TaNiGa in Pnma, no. 62 by r2SCAN, harmonic => single-axis r.m.s. atomic displacement √⟨u²⟩ of Ni at T = 298 K (r2SCAN meta-GGA) 0.07 Å